Calculated properties

r2SCAN gives a Ga atom (bonded to 4 O; 3.73 Å from the defect) at interstitial H (charge +1; as a hydroxyl; nearest metals Ga at 2.4 Å, Zn at 2.5 Å, Ga at 2.7 Å, Ga at 3.4 Å and Zn at 3.5 Å) in a-InGaZnO<sub>4</sub> (low density, 5.24 g/cc) (remark: such values missed their lab check; a learned potential made the glass) a ⁷¹Ga QCC (C_Q) of 7.1 MHz and an electric field gradient asymmetry parameter of 0.46.
rev-vdW-DF2//r²SCAN+rVV10 gives the etch step (*O)2SiF2 + H(g) → (*O)SiHF2 + *O• (H• breaking the Si-O back bond, from the Si side) on amorphous SiO2 with 4.1 F per nm² (at a site with one Si that starts bonded to F at 1.56, F at 1.58, O at 1.60 and O at 1.61 Å, whose 1.60 Å bond breaks, 1.45 nm² cell) (remark: r2SCAN+rVV10 missed its lab check on barriers; a lower path may exist; one patch of a glass that a learned potential made; one site of one small amorphous model; semilocal DFT tends to lower or remove radicals' barriers; the surface is metastable, as it has a lower form) an activation energy from the adsorbed state of 1.97 eV, a relative TS energy (separated reactants = 0) of 1.93 eV, a reverse barrier of 0.22 eV and an E<sub>a</sub>,overall (largest value of later-state energy minus earlier-state energy) of 1.97 eV.